DFT results

Formula	Space group	Method	Interband ε2 at 3 eV	Interband ε2 at 5 eV
Ag2Zn2Ga	P4/mbm, tetragonal	DFT-r2SCAN	7.1	2.5